Calculated properties

1. Ti₂Pt₃Ag in #26: r2SCAN formation energy -0.78 eV per atom
2. Hf2Te5 in P21/m: r2SCAN+rVV10 formation energy -0.83 eV per atom
3. Ca4NiO5 in Pmmn: r2SCAN+U formation energy -2.84 eV per atom
4. Y₄GaN₅ in #1: r2SCAN formation energy -1.51 eV per atom
5. WMn₂B₄ in #71: r2SCAN formation energy -0.39 eV per atom
6. Ti₂WIn in #123: r2SCAN formation energy -0.22 eV per atom
7. Ni₄AgZn₄Al in #123: r2SCAN+rVV10 formation energy -0.29 eV per atom
8. CTeO₅ in #12: r2SCAN+rVV10 formation energy -1.00 eV per atom
9. NbS₄ in #2: r2SCAN+rVV10 formation energy -0.75 eV per atom
10. Fe₂NbSb in #31: r2SCAN+rVV10 formation energy 0.05 eV per atom
11. K₂TiTe₃ in #36: r2SCANh formation energy -1.12 eV per atom
12. In₂Sn₂O₅ in #14: r2SCAN+rVV10 formation energy -1.66 eV per atom